Relaxed structures from a DFT study of an O vacancy near the interface of amorphous La2O3 on amorphous HfO2

They can include metastable forms and reference structures, such as a clean host or a free molecule. Learned potentials proposed many of the starting structures, and made any amorphous part.

A reaction's end (HHf40La36O133, charge +1), relaxed in r2SCAN:
210
Lattice="11 0 0 0 11 0 0 0 24.8596" pbc="T T T"
La 1.961 9.258 0.044
O 4.436 6.204 0.298
Hf 9.632 7.167 0.298
O 8.26 2.223 0.355
La 1.146 4.822 0.434
O 0.541 7.493 0.796
La 7.622 10.609 0.913
O 0.693 10.881 0.877
La 4.445 1.971 1.111
La 7.535 4.417 1.395
O 8.847 8.566 1.429
O 0.293 3.004 1.536
O 9.531 5.622 1.62
O 5.902 8.627 1.567
O 2.877 8.625 2.026
O 6.051 0.615 2.325
O 4.308 3.739 2.524
La 4.036 6.04 2.778
O 1.554 5.647 2.949
La 0.785 0.78 2.976
O 6.422 5.851 3.003
O 3.267 0.863 3.166
La 0.831 7.896 3.222
La 4.565 9.803 3.209
O 9.457 0.199 3.407
La 7.745 7.793 3.393
O 8.093 3.499 3.483
La 10.559 4.21 3.594
La 7.571 1.255 4.082
O 9.811 7.764 4.411
O 1.101 9.954 4.435
O 1.018 2.601 4.513
La 3.484 2.787 4.563
O 6.683 9.494 4.564
O 3.927 8.186 4.937
La 6.545 4.619 5.035
O 4.167 5.071 5.007
O 5.815 2.408 5.531
La 9.902 10.02 5.652
O 10.044 4.311 5.84
O 7.356 6.647 5.762
O 8.613 0.927 6.242
La 2.669 10.389 6.202
La 2.756 6.377 6.525
O 0.744 7.503 6.497
La 5.759 8.259 6.492
La 9.631 6.48 6.6
O 2.805 1.803 6.684
La 0.469 2.55 6.87
O 5.087 10.415 7.127
O 0.606 10.726 7.152
La 6.665 1.111 7.464
O 9.134 8.766 7.606
O 1.72 4.441 7.661
O 3.136 8.519 7.8
O 4.476 5.562 8.007
La 3.877 3.296 8.285
La 0.651 8.747 8.522
O 6.515 2.977 8.867
O 9.613 6.015 8.937
O 5.958 8.021 9.074
O 0.499 2.237 9.295
La 4.365 9.83 9.374
O 7.43 0.062 9.54
O 4.287 1.194 9.571
La 8.104 8.78 9.659
La 7.762 4.783 9.752
La 0.573 4.855 9.905
La 4.025 6.499 10.027
O 1.751 7.006 10.001
O 2.094 10.188 9.973
La 9.668 0.943 10.229
O 2.981 3.996 10.399
O 10.252 9.602 10.38
O 9.427 3.552 10.635
La 2.108 1.312 10.728
La 6.056 1.732 11.094
O 6.055 3.985 11.52
O 3.942 8.539 11.559
O 7.818 6.079 11.756
La 1.345 8.806 11.758
O 8.291 1.403 12.14
O 0.063 1.247 12.236
O 7.702 9.69 12.342
O 3.841 1.622 12.36
O 0.989 4.638 12.443
O 4.521 5.905 12.418
O 10.808 7.09 12.371
La 3.241 3.896 12.787
La 9.834 3.24 12.903
Hf 6.465 5.267 13.008
La 8.713 7.806 13.1
O 2.06 10.718 13.211
Hf 4.258 7.732 13.348
Hf 8.054 0.133 13.628
O 6.05 0.914 13.632
H 7.349 3.448 13.613
O 2.255 7.491 13.599
O 6.272 7.313 13.728
Hf 0.76 6.175 13.833
Hf 3.88 0.406 14.015
O 9.892 9.914 14.143
Hf 0.442 0.531 14.178
O 4.434 9.476 14.418
O 5.324 4.356 14.538
O 9.593 1.517 14.563
O 1.285 2.305 14.612
O 10.61 4.597 14.74
O 7.886 5.835 14.785
O 2.423 5.034 14.888
Hf 6.253 2.477 15.049
O 10.309 7.27 15.032
O 4.152 2.058 15.075
O 4.478 7.074 15.495
O 7.653 9.018 15.465
O 7.501 0.829 15.7
Hf 6.6 7.18 15.794
O 2.688 10.892 15.88
Hf 1.141 3.725 15.987
O 8.057 3.386 16.079
Hf 4.124 4.932 16.138
Hf 9.712 8.956 16.072
O 10.979 0.034 16.224
Hf 9.375 5.44 16.151
O 5.113 0.071 16.444
Hf 3.952 9.127 16.407
Hf 9.293 1.472 16.709
O 5.458 3.01 16.913
O 2.919 3.465 16.901
O 0.388 5.69 16.886
O 8.621 7.19 17.015
Hf 6.826 10.311 17.047
Hf 3.752 1.551 17.195
O 10.677 2.948 17.161
O 5.936 5.592 17.223
O 2.238 8.396 17.185
O 5.753 8.497 17.234
O 8.824 10.463 17.44
O 3.337 6.061 17.636
Hf 1.445 10.356 17.561
O 10.847 8.93 17.743
Hf 7.108 3.715 17.901
O 1.835 1.403 18.029
O 8.776 4.907 18.07
O 7.885 1.855 18.211
O 3.495 10.359 18.244
Hf 1.412 6.633 18.301
O 1.414 4.54 19.003
Hf 4.817 6.276 18.983
O 6.242 10.368 18.985
O 10.104 1.081 19.079
O 4.596 1.721 19.147
Hf 0.573 2.663 19.175
Hf 8.877 6.541 19.214
O 8.462 8.526 19.202
Hf 9.843 10.036 19.323
O 10.847 6.98 19.648
O 0.922 10.345 19.561
O 6.831 6.527 19.652
O 4.435 4.575 19.843
O 7.029 3.454 19.89
Hf 4.462 10.823 19.951
O 2.714 6.67 20.077
O 4.769 7.986 20.067
Hf 6.674 8.658 20.14
O 9.942 3.321 20.31
Hf 8.435 1.886 20.351
O 1.715 2.636 20.843
Hf 5.239 2.868 20.808
Hf 2.42 4.707 20.831
O 8.476 10.786 20.768
O 3.142 9.685 21.144
O 10.335 9.148 21.23
O 9.054 5.891 21.275
O 5.737 9.987 21.403
O 0.632 5.243 21.492
Hf 1.215 9.984 21.474
O 6.696 1.693 21.64
O 4.119 1.092 21.658
Hf 3.608 7.685 21.839
O 7.557 7.979 21.785
Hf 10.813 7.061 21.932
O 3.706 3.528 22.056
Hf 10.114 4.072 22.278
O 6.093 4.279 22.278
O 9.086 2.225 22.403
O 1.531 8.159 22.423
Hf 7.333 5.972 22.471
Hf 8.549 9.612 22.528
O 2.982 5.886 22.575
O 1.086 0.467 22.703
O 5.368 6.735 22.678
Hf 2.454 2.068 22.859
Hf 4.996 10.759 23.119
O 9.686 8.128 23.344
O 0.644 3.165 23.364
O 8.378 4.428 23.406
Hf 7.257 2.596 23.469
Hf 4.48 4.805 23.621
O 10.596 5.794 23.647
O 4.114 8.869 23.636
O 6.708 9.475 23.824
O 9.078 10.782 23.953
O 3.36 0.622 24.125
O 6.063 1.011 24.218
O 3.059 3.47 24.449
O 7.415 6.663 24.428
La 10.468 1.494 24.583
Hf 5.693 7.801 24.632
O 5.854 3.657 24.714

A reaction's end (HHf40La36O133, charge +1), relaxed in r2SCAN:
210
Lattice="11 0 0 0 11 0 0 0 24.8596" pbc="T T T"
La 1.952 9.262 0.053
O 8.259 2.227 0.338
O 4.435 6.196 0.308
Hf 9.637 7.17 0.31
La 1.156 4.83 0.435
O 0.537 7.503 0.823
La 7.631 10.612 0.907
O 0.684 10.894 0.863
La 4.461 1.972 1.11
La 7.529 4.413 1.397
O 8.829 8.57 1.42
O 0.295 3.006 1.525
O 9.527 5.617 1.618
O 5.895 8.612 1.584
O 2.881 8.643 2.026
O 6.065 0.607 2.319
O 4.382 3.74 2.53
La 4.068 6.042 2.789
O 1.584 5.626 2.924
La 0.803 0.78 2.964
O 6.45 5.853 3.015
O 3.282 0.882 3.131
La 4.573 9.809 3.21
La 0.884 7.883 3.264
O 9.475 0.193 3.401
La 7.761 7.797 3.399
O 8.106 3.485 3.474
La 10.563 4.212 3.578
La 7.588 1.243 4.081
O 9.835 7.76 4.401
O 1.141 9.962 4.431
O 1.03 2.608 4.49
La 3.504 2.79 4.552
O 6.687 9.493 4.571
O 3.943 8.164 4.913
La 6.575 4.602 5.039
O 4.196 5.065 5.014
O 5.827 2.391 5.508
La 9.936 10.025 5.644
O 10.037 4.312 5.825
O 7.376 6.641 5.767
O 8.652 0.936 6.242
La 2.706 10.383 6.216
La 2.782 6.358 6.543
O 0.775 7.497 6.468
La 5.764 8.238 6.488
La 9.65 6.485 6.596
O 2.827 1.792 6.664
La 0.466 2.541 6.833
O 5.118 10.386 7.14
O 0.643 10.714 7.148
La 6.681 1.103 7.456
O 1.714 4.431 7.636
O 9.173 8.773 7.569
O 3.192 8.489 7.792
O 4.482 5.518 8.026
La 3.878 3.268 8.283
La 0.692 8.734 8.508
O 6.56 2.978 8.818
O 9.585 6.058 8.952
O 6.011 7.946 9.124
O 0.503 2.224 9.228
La 4.435 9.79 9.4
O 7.408 0.031 9.512
O 4.315 1.177 9.556
La 8.155 8.807 9.624
La 7.737 4.797 9.721
La 0.571 4.813 9.87
O 2.162 10.137 9.946
O 1.761 6.954 9.98
La 4.041 6.428 10.066
La 9.647 0.989 10.164
O 10.301 9.643 10.328
O 2.89 3.894 10.384
O 9.377 3.471 10.522
La 2.094 1.278 10.659
La 6.022 1.784 11.118
O 5.891 4.112 11.302
O 3.961 8.477 11.569
La 1.358 8.777 11.729
O 8.068 5.63 12.036
O 8.247 1.333 12.091
O 0.018 1.326 12.168
O 3.791 1.569 12.333
O 7.676 9.566 12.301
O 0.925 4.665 12.411
O 10.782 7.135 12.376
O 4.364 5.824 12.463
La 9.585 3.357 12.834
La 3.12 3.818 12.8
Hf 6.373 5.078 12.967
La 8.663 7.693 13.115
O 1.975 10.686 13.18
Hf 4.243 7.651 13.359
Hf 7.986 0.056 13.554
O 5.956 0.741 13.591
O 2.233 7.494 13.603
O 6.276 7.156 13.709
Hf 0.758 6.163 13.791
Hf 3.792 0.327 13.979
Hf 0.339 0.59 14.042
O 9.811 9.953 14.098
O 4.386 9.42 14.423
O 9.555 1.594 14.519
O 1.303 2.282 14.557
O 5.248 4.317 14.559
O 10.562 4.637 14.736
O 2.386 5.005 14.875
O 4.067 1.988 15.041
Hf 6.117 2.345 14.954
O 7.896 5.743 14.989
O 10.333 7.34 15.04
H 7.887 4.103 15.326
O 7.624 8.966 15.443
O 4.463 7.045 15.499
O 7.489 0.77 15.638
Hf 6.547 7.124 15.791
O 7.879 3.315 15.936
Hf 1.095 3.686 15.922
O 2.678 10.836 15.89
Hf 9.7 9.052 16.054
O 10.939 0.039 16.167
Hf 4.093 4.868 16.16
Hf 9.558 5.708 16.212
Hf 3.928 9.101 16.416
O 5.102 0.058 16.451
Hf 9.297 1.431 16.623
O 5.382 3.017 16.915
O 2.846 3.426 16.886
O 0.493 5.7 16.886
Hf 6.804 10.273 17.015
O 10.65 2.92 17.134
O 8.719 7.336 17.089
Hf 3.731 1.532 17.195
O 5.915 5.58 17.231
O 2.229 8.38 17.234
O 5.736 8.464 17.238
O 8.793 10.484 17.446
Hf 1.43 10.365 17.549
O 3.345 6.048 17.648
O 10.834 8.998 17.727
Hf 7.043 3.743 17.893
O 1.808 1.385 18.032
O 8.72 4.958 17.966
O 7.944 1.943 18.125
Hf 1.455 6.647 18.347
O 3.481 10.359 18.253
O 1.411 4.548 19.023
Hf 4.81 6.282 18.997
O 6.239 10.363 18.967
O 10.108 1.076 19.144
O 4.576 1.717 19.15
Hf 0.561 2.675 19.165
Hf 8.865 6.544 19.228
O 8.477 8.524 19.269
Hf 9.851 10.035 19.345
O 6.825 6.533 19.64
O 10.841 6.998 19.64
O 0.934 10.321 19.568
O 6.996 3.458 19.848
O 4.423 4.579 19.854
Hf 4.459 10.823 19.95
O 2.72 6.672 20.093
O 4.766 7.989 20.088
Hf 6.669 8.67 20.147
Hf 8.441 1.898 20.326
O 9.922 3.366 20.277
O 1.698 2.641 20.842
Hf 5.223 2.866 20.809
Hf 2.409 4.7 20.846
O 8.457 10.793 20.768
O 3.154 9.692 21.172
O 9.047 5.904 21.28
O 10.333 9.167 21.253
O 5.746 10.006 21.405
O 0.625 5.263 21.491
Hf 1.221 9.992 21.482
O 6.701 1.712 21.613
O 4.116 1.098 21.661
O 7.532 7.98 21.802
Hf 10.805 7.075 21.944
Hf 3.607 7.684 21.862
O 3.701 3.527 22.063
Hf 10.115 4.082 22.267
O 6.095 4.282 22.266
O 9.09 2.234 22.366
O 1.528 8.163 22.43
Hf 7.33 5.977 22.485
Hf 8.537 9.618 22.525
O 2.97 5.884 22.59
O 1.084 0.478 22.706
O 5.359 6.726 22.692
Hf 2.454 2.067 22.869
Hf 4.986 10.753 23.122
O 0.647 3.178 23.357
O 8.385 4.427 23.399
O 9.667 8.13 23.352
Hf 7.258 2.598 23.453
Hf 4.481 4.806 23.624
O 10.596 5.806 23.649
O 4.11 8.86 23.648
O 6.696 9.475 23.837
O 9.069 10.798 23.938
O 3.357 0.62 24.128
O 6.062 1.015 24.197
O 7.407 6.653 24.44
O 3.062 3.467 24.458
La 10.468 1.507 24.575
Hf 5.691 7.798 24.648
O 5.861 3.658 24.698

A reaction's end (HHf40La36O133, charge +1), relaxed in HSE06:
210
Lattice="11 0 0 0 11 0 0 0 24.8596" pbc="T T T"
La 1.972 9.263 0.065
O 4.437 6.205 0.296
Hf 9.632 7.176 0.298
O 8.268 2.228 0.354
La 1.119 4.793 0.434
O 0.527 7.536 0.803
La 7.594 10.593 0.896
O 0.728 10.903 0.882
La 4.466 1.966 1.11
La 7.571 4.412 1.392
O 8.827 8.565 1.431
O 0.279 2.992 1.533
O 5.904 8.654 1.543
O 9.541 5.627 1.613
O 2.874 8.616 2.033
O 6.067 0.621 2.327
O 4.275 3.716 2.523
La 4.015 5.983 2.746
O 1.538 5.642 2.904
La 0.816 0.772 2.985
O 6.411 5.843 2.972
O 3.294 0.838 3.198
La 0.824 7.888 3.207
La 4.581 9.787 3.199
La 7.752 7.77 3.384
O 9.509 0.249 3.462
O 8.106 3.522 3.486
La 10.595 4.191 3.595
La 7.598 1.284 4.068
O 9.813 7.781 4.409
O 1.098 9.932 4.417
O 1.067 2.598 4.503
O 6.667 9.437 4.528
La 3.518 2.762 4.573
La 6.525 4.643 5
O 4.151 5.082 4.985
O 3.923 8.258 4.984
O 5.851 2.431 5.511
La 9.909 10.023 5.636
O 7.353 6.638 5.748
O 10.132 4.318 5.825
O 8.527 0.861 6.216
La 2.678 10.374 6.17
La 2.763 6.39 6.541
O 0.741 7.449 6.535
La 5.774 8.29 6.469
La 9.633 6.468 6.597
O 2.843 1.827 6.691
La 0.543 2.58 6.868
O 5.099 10.43 7.126
O 0.622 10.718 7.114
La 6.641 1.145 7.456
O 9.169 8.745 7.61
O 1.754 4.436 7.679
O 3.098 8.564 7.785
O 4.444 5.586 8.025
La 3.882 3.321 8.319
La 0.645 8.775 8.506
O 6.495 3.003 8.877
O 9.618 5.899 8.895
O 5.949 8.074 9.063
O 0.522 2.24 9.293
La 4.34 9.839 9.343
O 7.464 0.114 9.52
O 4.282 1.194 9.596
La 8.089 8.87 9.63
La 7.792 4.76 9.786
La 0.579 4.84 9.893
La 4.008 6.519 10.036
O 1.747 7.015 10
O 2.09 10.193 9.986
La 9.684 0.972 10.24
O 10.251 9.628 10.345
O 2.985 4.016 10.408
La 2.112 1.301 10.736
O 9.452 3.533 10.655
La 6.048 1.739 11.096
O 6.061 3.969 11.543
O 3.941 8.536 11.552
La 1.354 8.792 11.74
O 7.846 6.041 11.791
O 8.284 1.404 12.134
O 0.059 1.254 12.235
O 7.716 9.678 12.33
O 3.822 1.645 12.37
O 0.981 4.651 12.436
O 4.53 5.907 12.405
O 10.799 7.122 12.385
La 3.24 3.916 12.771
La 9.841 3.231 12.911
Hf 6.465 5.258 13.019
La 8.704 7.8 13.11
O 2.046 10.715 13.208
Hf 4.261 7.732 13.342
Hf 8.046 0.129 13.612
O 6.041 0.911 13.619
H 7.361 3.445 13.628
O 2.259 7.476 13.571
O 6.271 7.308 13.729
Hf 0.756 6.177 13.819
Hf 3.864 0.407 14.01
O 9.873 9.911 14.146
Hf 0.425 0.523 14.171
O 4.412 9.475 14.417
O 5.311 4.34 14.535
O 9.579 1.506 14.553
O 1.26 2.298 14.607
O 10.602 4.605 14.735
O 7.872 5.835 14.81
O 2.415 5.025 14.879
O 10.297 7.269 15.041
O 4.153 2.036 15.089
Hf 6.245 2.464 15.052
O 4.474 7.065 15.484
O 7.649 9.007 15.474
O 7.489 0.806 15.689
Hf 6.585 7.177 15.798
O 2.681 10.889 15.886
Hf 1.131 3.72 15.977
O 8.042 3.343 16.08
Hf 4.114 4.929 16.133
Hf 9.392 5.485 16.149
Hf 9.705 8.972 16.08
O 10.969 0.023 16.216
Hf 3.936 9.135 16.41
O 5.105 0.057 16.455
Hf 9.277 1.474 16.697
O 5.454 3.003 16.915
O 2.91 3.458 16.886
O 0.395 5.679 16.888
O 8.632 7.21 17.031
Hf 6.818 10.299 17.044
Hf 3.748 1.546 17.197
O 10.682 2.929 17.163
O 5.923 5.586 17.224
O 2.228 8.399 17.196
O 5.738 8.495 17.222
O 8.815 10.467 17.443
O 3.34 6.056 17.638
Hf 1.437 10.361 17.569
O 10.836 8.954 17.751
Hf 7.111 3.705 17.891
O 1.833 1.401 18.04
O 8.763 4.92 18.048
O 7.895 1.854 18.217
O 3.485 10.362 18.243
Hf 1.419 6.612 18.314
O 1.414 4.536 19.013
Hf 4.815 6.265 18.989
O 6.231 10.347 18.984
O 10.102 1.078 19.111
O 4.594 1.713 19.154
Hf 0.565 2.658 19.181
Hf 8.873 6.543 19.214
O 8.462 8.524 19.223
Hf 9.839 10.035 19.333
O 6.83 6.533 19.645
O 10.845 6.975 19.647
O 0.915 10.344 19.571
O 7.018 3.444 19.882
O 4.429 4.571 19.856
Hf 4.455 10.82 19.95
O 2.713 6.661 20.078
O 4.771 7.965 20.081
Hf 6.668 8.654 20.148
O 9.937 3.321 20.319
Hf 8.433 1.883 20.358
Hf 5.24 2.866 20.811
Hf 2.42 4.7 20.84
O 8.471 10.782 20.781
O 1.706 2.643 20.856
O 3.137 9.675 21.133
O 10.338 9.151 21.241
O 9.055 5.895 21.28
O 5.722 9.984 21.4
O 0.632 5.239 21.504
Hf 1.216 9.982 21.48
O 6.695 1.699 21.648
O 4.114 1.086 21.659
Hf 3.604 7.684 21.843
O 7.552 7.98 21.793
Hf 10.815 7.054 21.935
O 3.708 3.52 22.064
Hf 10.115 4.066 22.284
O 6.093 4.275 22.291
O 9.082 2.226 22.408
O 1.532 8.161 22.427
Hf 7.335 5.973 22.479
Hf 8.555 9.607 22.534
O 2.993 5.88 22.569
O 1.1 0.461 22.715
O 5.37 6.731 22.689
Hf 2.454 2.066 22.869
Hf 4.998 10.765 23.118
O 9.68 8.113 23.338
O 0.633 3.152 23.384
O 8.38 4.43 23.404
Hf 7.258 2.602 23.476
Hf 4.479 4.801 23.627
O 4.111 8.873 23.635
O 10.601 5.792 23.656
O 6.703 9.482 23.818
O 9.082 10.765 23.969
O 3.379 0.633 24.134
O 6.068 1.012 24.222
O 7.413 6.661 24.43
O 3.056 3.473 24.457
La 10.467 1.477 24.592
Hf 5.69 7.797 24.626
O 5.86 3.659 24.733

A reaction's end (HHf40La36O133, charge +1), relaxed in HSE06:
210
Lattice="11 0 0 0 11 0 0 0 24.8596" pbc="T T T"
La 1.962 9.27 0.071
O 8.267 2.23 0.339
O 4.436 6.2 0.306
Hf 9.636 7.182 0.309
La 1.129 4.804 0.436
O 0.525 7.545 0.824
La 7.599 10.597 0.891
O 0.716 10.915 0.87
La 4.474 1.965 1.111
La 7.57 4.409 1.391
O 8.813 8.572 1.424
O 0.281 2.998 1.523
O 9.539 5.629 1.615
O 5.899 8.642 1.558
O 2.875 8.639 2.03
O 6.08 0.615 2.321
O 4.327 3.718 2.528
La 4.042 5.982 2.762
O 1.563 5.629 2.887
La 0.832 0.771 2.976
O 6.434 5.841 2.981
O 3.309 0.855 3.159
La 0.867 7.88 3.24
La 4.588 9.79 3.199
La 7.765 7.771 3.389
O 9.528 0.244 3.455
O 8.12 3.509 3.477
La 10.6 4.192 3.584
La 7.615 1.274 4.066
O 9.832 7.783 4.4
O 1.134 9.94 4.417
O 1.081 2.603 4.484
O 6.67 9.433 4.534
La 3.537 2.759 4.566
La 6.553 4.624 5.002
O 4.178 5.07 4.993
O 3.938 8.229 4.958
O 5.864 2.41 5.487
La 9.937 10.025 5.632
O 10.128 4.315 5.813
O 7.371 6.629 5.751
O 8.563 0.866 6.214
La 2.708 10.364 6.188
O 0.77 7.439 6.506
La 5.775 8.266 6.462
La 2.786 6.365 6.558
La 9.65 6.471 6.59
O 2.862 1.809 6.677
La 0.542 2.568 6.837
O 5.122 10.397 7.135
O 0.653 10.7 7.115
La 6.657 1.128 7.45
O 9.208 8.745 7.579
O 1.752 4.42 7.656
O 3.147 8.533 7.777
O 4.45 5.538 8.045
La 3.884 3.288 8.319
La 0.679 8.754 8.493
O 6.541 2.996 8.821
O 9.6 5.941 8.904
O 5.994 8.004 9.103
O 0.516 2.221 9.232
La 4.398 9.798 9.367
O 7.454 0.076 9.491
O 4.313 1.172 9.586
La 8.134 8.876 9.6
La 7.765 4.77 9.742
La 0.575 4.801 9.863
O 1.759 6.961 9.982
O 2.146 10.147 9.962
La 4.025 6.449 10.074
La 9.666 0.999 10.181
O 10.292 9.646 10.306
O 2.891 3.897 10.398
O 9.396 3.461 10.552
La 2.101 1.274 10.672
La 6.019 1.79 11.126
O 5.905 4.094 11.314
O 3.957 8.473 11.56
La 1.359 8.764 11.713
O 8.051 5.657 12.026
O 8.244 1.332 12.087
O 0.015 1.32 12.176
O 3.777 1.593 12.348
O 7.688 9.562 12.302
O 0.917 4.671 12.405
O 4.374 5.826 12.445
O 10.768 7.156 12.386
La 9.601 3.334 12.845
La 3.116 3.839 12.789
Hf 6.379 5.072 12.966
La 8.654 7.695 13.127
O 1.968 10.682 13.178
Hf 4.24 7.65 13.35
Hf 7.984 0.058 13.549
O 5.95 0.744 13.584
O 2.231 7.479 13.572
O 6.269 7.154 13.713
Hf 0.747 6.166 13.779
Hf 3.781 0.33 13.977
Hf 0.335 0.58 14.05
O 9.795 9.953 14.113
O 4.362 9.417 14.419
O 9.549 1.583 14.52
O 1.286 2.277 14.555
O 5.23 4.311 14.552
O 10.555 4.641 14.734
Hf 6.112 2.347 14.949
O 2.375 5 14.868
O 7.889 5.754 15.005
O 10.326 7.34 15.043
O 4.069 1.974 15.053
H 7.885 4.082 15.317
O 4.451 7.037 15.488
O 7.624 8.949 15.463
O 7.479 0.763 15.636
Hf 6.526 7.119 15.79
O 7.873 3.31 15.937
Hf 1.088 3.684 15.915
O 2.667 10.836 15.894
Hf 9.697 9.052 16.067
O 10.932 0.036 16.169
Hf 4.081 4.868 16.152
Hf 9.557 5.717 16.211
Hf 3.91 9.108 16.414
O 5.09 0.042 16.453
Hf 9.29 1.427 16.624
O 5.382 3.013 16.91
O 2.842 3.422 16.873
O 0.489 5.687 16.89
Hf 6.795 10.264 17.009
O 10.654 2.908 17.136
O 8.752 7.34 17.113
Hf 3.731 1.53 17.193
O 5.9 5.574 17.231
O 2.218 8.385 17.245
O 5.719 8.462 17.221
O 8.783 10.485 17.447
Hf 1.425 10.372 17.563
O 3.344 6.045 17.651
O 10.827 9.022 17.741
Hf 7.043 3.739 17.889
O 1.81 1.389 18.041
O 8.709 4.963 17.962
O 7.949 1.949 18.127
O 3.473 10.364 18.25
Hf 1.456 6.628 18.352
O 1.41 4.543 19.033
Hf 4.804 6.273 19.002
O 6.227 10.341 18.963
O 10.1 1.08 19.153
O 4.58 1.711 19.154
Hf 0.556 2.672 19.171
Hf 8.866 6.549 19.225
O 8.476 8.526 19.288
Hf 9.845 10.04 19.353
O 6.823 6.542 19.629
O 10.841 6.992 19.642
O 0.923 10.336 19.581
O 6.986 3.451 19.844
O 4.418 4.574 19.863
Hf 4.453 10.821 19.948
O 2.72 6.664 20.093
O 4.766 7.971 20.102
Hf 6.663 8.664 20.154
Hf 8.438 1.901 20.335
O 9.921 3.36 20.29
Hf 5.222 2.864 20.813
O 8.458 10.798 20.781
O 1.691 2.648 20.854
Hf 2.41 4.696 20.853
O 3.147 9.684 21.159
O 9.048 5.906 21.286
O 10.336 9.17 21.259
O 5.734 10.005 21.399
O 0.625 5.258 21.505
Hf 1.222 9.992 21.489
O 6.699 1.72 21.622
O 4.112 1.093 21.66
O 7.529 7.982 21.808
Hf 10.806 7.069 21.947
Hf 3.602 7.684 21.865
O 3.701 3.521 22.07
Hf 10.115 4.078 22.275
O 6.093 4.279 22.282
O 9.082 2.239 22.373
O 1.528 8.166 22.432
Hf 7.331 5.979 22.494
Hf 8.542 9.616 22.53
O 2.982 5.879 22.583
O 1.095 0.472 22.719
O 5.362 6.724 22.703
Hf 2.451 2.067 22.877
Hf 4.988 10.76 23.119
O 9.665 8.121 23.346
O 0.633 3.164 23.377
O 8.384 4.43 23.402
Hf 7.258 2.605 23.461
Hf 4.479 4.802 23.632
O 4.106 8.867 23.645
O 10.6 5.806 23.659
O 6.69 9.482 23.828
O 9.07 10.784 23.953
O 3.374 0.631 24.136
O 6.064 1.017 24.202
O 7.406 6.656 24.442
O 3.057 3.47 24.464
La 10.465 1.49 24.587
Hf 5.687 7.795 24.64
O 5.865 3.661 24.721
